{"compound": "rhombohedral Sn3Pb4S7", "space_group": "R3m, No. 160", "method": "optB88-vdW", "ΔEf [eV atom⁻¹]": -0.7}
{"compound": "orthorhombic ZrSc2N3", "space_group": "Immm, No. 71", "method": "PBEsol", "ΔEf [eV atom⁻¹]": -2.1}
{"compound": "monoclinic Ga2IrSc", "space_group": "P2_1/m, No. 11", "method": "BEEF-vdW", "remark": "doubtful: it includes the strain energy of another functional's geometry", "ΔEf [eV atom⁻¹]": -0.7}
{"compound": "CaIrFeGe2", "space_group": "I-4m2", "method": "r2SCAN", "remark": "doubtful: it includes the strain energy of another functional's geometry", "ΔEf [eV atom⁻¹]": -0.5}
{"compound": "InTi2N MAX phase", "method": "PET-OMat-S (machine-learned potential)", "ΔEf [eV atom⁻¹]": -1.1}
{"compound": "TiSe2", "space_group": "P63/mmc", "method": "PET-OMat-S (machine-learned potential)", "remark": "doubtful: it includes the strain energy of another functional's geometry", "ΔEf [eV atom⁻¹]": -1.0}
{"compound": "orthorhombic Pd2NiPt3Ca3Ge6", "space_group": "F222, No. 22", "method": "MACE-MPA-0 (machine-learned potential)", "ΔEf [eV atom⁻¹]": -0.7}
{"compound": "monoclinic WSnNb6S16", "space_group": "Pm, No. 6", "method": "r2SCAN+D3(BJ)", "remark": "doubtful: it includes the strain energy of another functional's geometry", "ΔEf [eV atom⁻¹]": -1.0}
{"compound": "trigonal AlInBP3", "space_group": "P3m1, No. 156", "method": "LDA", "remark": "doubtful: it includes the strain energy of another functional's geometry", "ΔEf [eV atom⁻¹]": -0.1}
{"compound": "Hf8C4N", "space_group": "R-3m", "method": "PET-MAD-S 1.6 (machine-learned potential)", "ΔEf [eV atom⁻¹]": -1.0}
{"compound": "tetragonal Bi2Ca3Sr2O2", "space_group": "P-4m2, No. 115", "method": "LDA", "remark": "doubtful: it includes the strain energy of another functional's geometry", "ΔEf [eV atom⁻¹]": -1.9}
{"compound": "orthorhombic NiNb7Zr", "space_group": "Imm2, No. 44", "method": "PET-OMat-S (machine-learned potential)", "ΔEf [eV atom⁻¹]": 0.0}
{"compound": "orthorhombic Fe5Cr3V", "space_group": "Imm2, No. 44", "method": "optB86b-vdW", "remark": "doubtful: it includes the strain energy of another functional's geometry", "ΔEf [eV atom⁻¹]": 0.1}
{"compound": "hexagonal Sn3CuAu2", "space_group": "P6_322, No. 182", "method": "HSE06", "remark": "doubtful: it includes the strain energy of another functional's geometry", "ΔEf [eV atom⁻¹]": -0.1}
{"compound": "trigonal SnIn6Au2", "space_group": "P-3m1, No. 164", "method": "PBEsol", "ΔEf [eV atom⁻¹]": -0.1}
{"compound": "triclinic Ag2Cu2Pd7Ni", "space_group": "P1, No. 1", "method": "MACE-MPA-0 (machine-learned potential)", "ΔEf [eV atom⁻¹]": 0.0}
{"compound": "monoclinic AgCuCr2SbS6", "space_group": "C2, No. 5", "method": "r2SCAN+rVV10", "ΔEf [eV atom⁻¹]": -0.6}
{"compound": "tetragonal AlNi2V", "space_group": "P4/mmm, No. 123", "method": "PBEsol", "ΔEf [eV atom⁻¹]": -0.4}
{"compound": "monoclinic Ta2Hf3Se10", "space_group": "C2/m, No. 12", "method": "r2SCAN+D3(BJ)", "ΔEf [eV atom⁻¹]": -1.3}
{"compound": "MgBe3Po4", "space_group": "P-43m", "method": "r2SCAN", "ΔEf [eV atom⁻¹]": -0.2}
{"compound": "monoclinic TiSi2O6", "space_group": "Cc, No. 9", "method": "MACE-MPA-0 (machine-learned potential)", "ΔEf [eV atom⁻¹]": -3.0}
{"compound": "monoclinic Pt3Ti2Se10", "space_group": "C2/m, No. 12", "method": "HSE06+D3(BJ)", "remark": "doubtful: it includes the strain energy of another functional's geometry", "ΔEf [eV atom⁻¹]": -0.7}
{"compound": "tetragonal ZnCd4SeTe4", "space_group": "I-4m2, No. 119", "method": "r2SCAN", "ΔEf [eV atom⁻¹]": -0.6}
{"compound": "tetragonal Zn2La3", "space_group": "I4/mmm, No. 139", "method": "r2SCAN+SOC", "remark": "doubtful: it includes the strain energy of another functional's geometry", "ΔEf [eV atom⁻¹]": -0.3}
{"compound": "monoclinic Ga3Ag8", "space_group": "C2/m, No. 12", "method": "PBEsol", "ΔEf [eV atom⁻¹]": 0.0}
{"compound": "tetragonal CoZrGe", "space_group": "P4/nmm, No. 129", "method": "r2SCAN", "ΔEf [eV atom⁻¹]": -0.7}
{"compound": "hexagonal GaAgSc", "space_group": "P6_3/mmc, No. 194", "method": "GAM", "remark": "doubtful: it includes the strain energy of another functional's geometry", "ΔEf [eV atom⁻¹]": -0.2}
{"compound": "hexagonal AuAg3Mg6Ba", "space_group": "P-6m2, No. 187", "method": "PBEsol", "ΔEf [eV atom⁻¹]": -0.3}
{"compound": "Cs2MoOBr5", "space_group": "I4mm", "method": "r2SCAN", "ΔEf [eV atom⁻¹]": -1.7}
{"compound": "monoclinic Ga6NP3As2", "space_group": "Pm, No. 6", "method": "PBEsol", "ΔEf [eV atom⁻¹]": -0.3}
{"compound": "triclinic CdZn3Hg2S2Se4", "space_group": "P1, No. 1", "method": "HSE06", "ΔEf [eV atom⁻¹]": -0.7}
{"compound": "monoclinic Au2Sr3Ge2", "space_group": "C2/m, No. 12", "method": "PET-OMAD-S (machine-learned potential)", "ΔEf [eV atom⁻¹]": -0.7}